Computed values

Within DFT-r2SCAN, hexagonal terbium(III) hydroxide is found to have a conduction-band effective mass of 0.60 m₀.